Calculated properties

hybrid DFT (HSE06) run on CdAlSbTe (space group R3m) finished: calculated band-gap energy = 0.0 eV
HSE06+D3 run on orthorhombic AlSbSe3 (space group Cmc21, No. 36) finished: calculated band-gap energy = 1.9 eV
hybrid DFT (HSE06) run on monoclinic LiMnO4 (lithium permanganate) (space group P21/c, No. 14) finished: calculated band-gap energy = 2.8 eV
an optimally tuned hybrid with spin-orbit coupling run on tetragonal Pb2ZrTiO6 (PZT 50/50) (space group I4mm, No. 107) finished: calculated band-gap energy = 3.3 eV
hybrid DFT (HSE06) run on rhombohedral Cd3Cu2P10 (space group R3m, No. 160) finished: calculated band-gap energy = 1.5 eV
hybrid DFT (HSE06) run on monoclinic C2H7NS (space group Cc, No. 9) finished: calculated band-gap energy = 4.9 eV
GW (G₀W₀@r2SCAN) run on orthorhombic thulium cobaltite (remark: 4f levels left out) finished: calculated band-gap energy = 1.7 eV
hybrid DFT (HSE06) run on monoclinic WMgYNaO6 (space group P21, No. 4) finished: calculated band-gap energy = 5.1 eV